First-principles data

Crystal & Case & Method & Remark & Reactant adsorption energy (negative if bound) [eV] & E(separated products) − E(separated reactants) [eV] & pre-desorption reaction energy E$_{rxn}$ (vs. separated reactants) [eV] & Gaseous product desorption energy [eV] \\
\hline
α-cristobalite SiO$_2$(101) surface with 4.9 single silanol groups/nm² & reaction O-AlCl2* + H2 → O-AlHCl* + HCl (co-reactant's ligand exchange; following O-H* + AlCl3 → O-AlCl2* + HCl; the grafted Al is bonded to one O and one OH of the surface), lateral cell size 1.63 nm² & r2SCAN+rVV10 & not checked against measurements & -0.09 & 1.68 & 1.29 & 0.39 \\